compound & space group & case & method & surface formation energy [J/m^2] \\
\hline
Nb2TiC3 & C2/m & (010) surface, 4.7 Å film & GGA-PBEsol & 3.65 \\
Zr2N2O & I4/mmm & (101) surface, 7.5 Å film & r²SCAN & 1.05 \\
SnCs$_2$Cl$_2$I$_2$ & No. 139 & (100) slab, d$_{slab}$ = 11.1 Å & r²SCAN & 0.13 \\
Nb$_5$Pt$_4$Cu intermetallic & No. 123 & (110) slab, d$_{slab}$ = 7.9 Å & GGA-PBEsol & 2.60 \\